DFT results

Q: What does hybrid DFT (HSE06) give for As on O's site in B-Ta2O5 (C2/c) (site 8f at 0.11 0.45 0.97) (remark: further charges may be stable)?
A: The transition level above valence band (+3/-1) is 3.71 eV and the transition level below conduction band (+3/-1) is 1.00 eV.

Task: estimate the hybrid DFT (HSE06) result for Pb incorporated on the Bi sublattice in skippenite (Bi$_2$TeSe$_2$).
Answer: transition level above valence band (0/-1) 0.00 eV and transition level below conduction band (0/-1) 1.19 eV

Task: estimate the DFT (r2SCAN) result for a complex of La incorporated on the Hf sublattice and La incorporated on the Hf sublattice in monoclinic HfO$_2$ (remark: the host may rearrange around La_Hf–La_Hf(0)).
Answer: transition level above valence band (0/-2) 0.43 eV

Q: What does hybrid DFT (HSE06) give for N on S's site in NaLaGa4S8 (Fddd) (site 32h at 0.0 0.34 0.5)?
A: The transition level above valence band (0/-1) is 1.04 eV and the transition level below conduction band (0/-1) is 2.18 eV.